- BAs(110) (F-43m) on Si2N2O(110) (Cmc21): r2SCAN+rVV10 work of interfacial separation 1.79 J/m², shortest interatomic distance across the interface 1.51 Å, interface dipole potential step ΔV 0.337 eV
- Pm-3m BaZrO3(100) on P42/mnm MgTa2O6(100): r2SCAN+rVV10 work of interfacial separation 1.48 J/m², shortest interatomic distance across the interface 1.83 Å, interface dipole potential step ΔV -2.04 eV
- OsHf2Mg (space group Fm-3m): DFT (r2SCAN) formation energy from the elements -0.3 eV per atom
- CuInSe2(110) (I-42d) grown on ZnSe(110) (F-43m): r2SCAN+rVV10 with HSE06 band edges Ev(film) - Ev(substrate) 0.665 eV, Ec(film) - Ec(substrate) -0.935 eV; vs measured: the interface of ZnSe with CuInSe2: valence band offset = 0.7 eV (in size, core-level XPS), conduction band offset = 0.84 eV (ZnSe's edge is the higher, from XPS valence offset and band gaps)
- Al3Rh2NiY3 (space group P-62m): DFT (PBEsol) G 29 GPa, Young's modulus 81 GPa
- InGaP2(112) (P-4m2) [zincblende (110)] on ZnF2(100) (P42/mnm): r2SCAN+rVV10 work of interfacial separation 0.889 J/m², shortest interatomic distance across the interface 1.90 Å, interface dipole potential step ΔV -1.06 eV
- LiF(100) (Fm-3m) on SrBi2O4(100) (C2/m): r2SCAN+rVV10 work of interfacial separation 0.233 J/m², shortest interatomic distance across the interface 3.07 Å, interface dipole potential step ΔV -0.111 eV
- rock-salt InAs (space group Fm-3m): DFT (r2SCAN) incompressibility 72 GPa; vs measured: bulk modulus = 40.6 GPa (6-coordinate, high-pressure phase)
- R-3m CdCl2(0001) on P63/mmc MoS2(0001): r2SCAN+rVV10 work of interfacial separation 0.239 J/m², shortest interatomic distance across the interface 3.46 Å, interface dipole potential step ΔV -0.0389 eV
- Sn3Zn3CdHg4PbO16(010) surface (space group P2): DFT (r2SCAN) surface formation energy 0.9 J/m²
- Ni(001) on La2O3(0001) (A-type sesquioxide structure): r2SCAN+rVV10 film–substrate separation 1.70 Å
- Fm-3m LiBr(110) on Ia-3 Gd2O3(110): r2SCAN+rVV10 work of interfacial separation 1.19 J/m², shortest interatomic distance across the interface 1.84 Å, interface dipole potential step ΔV 2.87 eV
- Fm-3m PbS(100) on Cmc21 Al4CO4(010): r2SCAN+rVV10 work of interfacial separation 0.534 J/m², shortest interatomic distance across the interface 2.28 Å, interface dipole potential step ΔV -0.519 eV
- In2O3(110) (Ia-3) on Lu2O3(110) (Ia-3): r2SCAN+rVV10 work of interfacial separation 3.21 J/m², shortest interatomic distance across the interface 2.14 Å, interface dipole potential step ΔV 1.12 eV
- CdF2(110) (Fm-3m) on PbTiO3(100) (P4mm): r2SCAN+rVV10 work of interfacial separation 1.49 J/m², shortest interatomic distance across the interface 2.05 Å, interface dipole potential step ΔV -0.271 eV
- CoTaSi (space group Pnma): DFT (PBEsol) density 11.46 g/cm³, electronic density of states at the Fermi level N(EF) 0.24 per eV per atom
- HfGe on top of Si(001): DFT (r2SCAN) specific interfacial energy 0.878 J/m²
- Ni2DySi (space group Pnma): DFT (r2SCAN) G 60 GPa, Young's modulus 157 GPa
- Si(111) (Fd-3m) grown on CaMg2N2(0001) (P-3m1): r2SCAN+rVV10 with HSE06 band edges Ev(film) - Ev(substrate) 0.396 eV, Ec(film) - Ec(substrate) -1.79 eV
- NaMgF3(010) (Pnma) on ZrO2(210) (Pca21): r2SCAN+rVV10 work of interfacial separation 1.37 J/m², shortest interatomic distance across the interface 1.92 Å, interface dipole potential step ΔV -0.320 eV
- Al2WO6 (space group P42/mnm): DFT (r2SCAN) density 6.40 g/cm³, energy above the convex hull of competing phases 13 meV/atom, cohesive energy Ec 6.43 eV per atom
- AlN(10-10) (P63mc) grown on Si3N4(11-20) (P63/m): r2SCAN+rVV10 with HSE06 band edges Ev(film) - Ev(substrate) 0.485 eV, Ec(film) - Ec(substrate) 0.339 eV
- Cs2S3(110) (Cmc21) on La2O2S(0001) (P-3m1): r2SCAN+rVV10 work of interfacial separation 0.376 J/m², shortest interatomic distance across the interface 2.65 Å, interface dipole potential step ΔV -0.751 eV
- Zn4In2O7 (space group P63/mmc): DFT (r2SCAN) total magnetic moment per atom 0.0 Bohr magnetons per atom